Calculated properties

HISS run on Si vacancy near the interface of SiO2 on the polar faces of 4H-SiC (model 4), SiC side of interface 2 between C-face 4H-SiC(000-1) and SiO2, depth 3.8 Å, site with bonds to 4 C (remark: one site in one model; the defect moves or rebonds away from this site; the same calculation in HSE06 missed its lab check) finished: Fermi level above the 4H-SiC VBM at which charge states +2 and +1 have equal formation energy = 1.45 eV, Fermi level above the 4H-SiC VBM at which charge states +1 and 0 have equal formation energy = 2.23 eV, Fermi level above the 4H-SiC VBM at which charge states 0 and -1 have equal formation energy = 2.03 eV